formula, space group, functional, result
Ba2Pt3Ga5, Ibam, r2SCAN, minimum Pt–Ga interatomic distance 2.57 angstrom; minimum Ba–Ga interatomic distance 3.32 angstrom
CrFe₂Rh₂, "C2/c, #15", r2SCAN, "Drude plasma energy ħΩ_p 3.23 eV; root mean square (RMS) electron velocity on the Fermi surface 2.92 ×10⁵ m/s; λ × ρ0 16.2 ×10⁻¹⁶ Ω m²; ωp,min 2.98 eV; largest principal plasma frequency 3.56 eV; best-axis ρλ 13.7 ×10⁻¹⁶ Ω m²"
SrIn₂Se₄, "I422, #97", r2SCAN, r2SCAN-calculated gap in the absence of spin-orbit effects 2.25 eV
ZnTiWO₆, "P3̄1c, #163", r2SCAN, volume per atom 10.9 Å^3/atom